r2SCAN+rVV10 gives monoclinic Ag$_{2}$CdSiSe$_{3}$S [Cm, monoclinic] an energy spacing of the two uppermost valence bands of 0.40 eV.

r²SCAN predicts that Hf2Ni2Pt [P4/mbm] (remark: metallic, and in good metals electrons carry most of the heat) has a ratio of bulk to shear moduli (K/G) of 2.73, a longitudinal sound velocity of 4.42 km s⁻¹, a shear sound velocity of 2.19 km s⁻¹, a v$_{m}$ of 2.46 km s⁻¹, a Debye characteristic temperature of 295 K and a κ$_{min}$ of 0.79 W m-1 K-1.

r²SCAN gives ScCo4Al8 [I4/mmm] a product of resistivity and electron mean free path along the least favourable axis of 20.4 ×10⁻¹⁶ Ω m².

r2SCAN + SOC gives triclinic C$_{4}$H$_{8}$Cl$_{2}$N$_{8}$Zn [P$\bar{1}$, triclinic] a SOC-induced valence-band spin splitting of 0.00 meV, a k-linear spin-splitting coefficient of the valence band of 0.00 eV Å, an energy separation of the spin-split conduction bands of 0.00 meV and a conduction-band spin-splitting coefficient α of 0.00 eV Å.

r²SCAN gives triclinic cupric phosphate [P$\bar{1}$, triclinic] a m$_{e}$* at 34° from the (100) plane normal of 13 m₀ and an electron effective mass at 36° from the a axis of 41 m₀.

r²SCAN gives hexagonal Ba$_{3}$Cu$_{2}$Ga$_{4}$ [P$\bar{6}$m2, hexagonal] an average net Bader charge per Ba atom of 1.20 e, an average net Bader charge per Cu atom of -0.59 e and an average net Bader charge per Ga atom of -0.60 e.

r²SCAN predicts that monoclinic CsLiBaP$_{2}$O$_{7}$ [P2$_{1}$/c, monoclinic] has an E_above_hull of 0.0 meV/atom, a cohesive energy of 5.32 eV atom⁻¹ and a mass density of 3.76 g cm⁻³.

r²SCAN gives Chevrel phase LiMo$_{6}$S$_{8}$ a D(E$_{F}$) of 0.52 per eV per atom.

r²SCAN predicts that hexagonal Ti$_{6}$AlSb$_{2}$ [P$\bar{6}$2m, hexagonal] has a product of resistivity and electron mean free path along the least favourable axis of 95.9 ×10⁻¹⁶ Ω m².

r2SCAN+rVV10 predicts that monoclinic Ba$_{7}$Sb$_{4}$O [C2/m, monoclinic] has an elastic stiffness constant C$_{46}$ of -1.6 GPa.

r2SCAN+rVV10 predicts that monoclinic Ba$_{2}$SrLaSe$_{4}$ [P2/m, monoclinic] has a product of resistivity and electron mean free path along the least favourable axis of 40.0 ×10⁻¹⁶ Ω m².

r2SCAN+rVV10 predicts that monoclinic Sr$_{2}$AlSiP [P2$_{1}$/m, monoclinic] has an electron m* (∥ b) of 0.34 m₀, an electron effective mass at 16° from [101] of 0.42 m₀ and an electron effective mass at 3° from [10$\bar{1}$] of 1.5 m₀.